First-principles data

* T-phase (P42/nmc) HfO<sub>2</sub> (110) film with 6 layers of metal ions and vacuum on both sides, H<sub>2</sub>O adsorbed on both surfaces at 2 per 26 Å² each, indexed to lattice parameters 3.6, 3.6 and 5.2 Å: PBEsol on r²SCAN+rVV10 geometries (remark: not checked against measurements) polymorph energy of the bulk from which the slab was cut, measured from the monoclinic (P21/c) bulk 134.8 meV per cation
* free-standing ZrO<sub>2</sub> slab (parent phase: polar orthorhombic Pca21, orientation: (111), cation layers: 3), P ∥ c, 4 H<sub>2</sub>O(ads) per face, 46 Å² cell: LDA on r²SCAN+rVV10 geometries (remark: not checked against measurements) polymorph energy of the bulk from which the slab was cut, measured from the monoclinic (P21/c) bulk 40.1 meV per cation